Computed values

[EAM (force field)] Cu: incompressibility = 139 GPa; vs experiment: bulk modulus = 137 GPa (fcc, 298 K)
[PET-OMAD-S (machine-learned potential)] trigonal Ga2In4P3Sb3 (space group No. 156): incompressibility = 53 GPa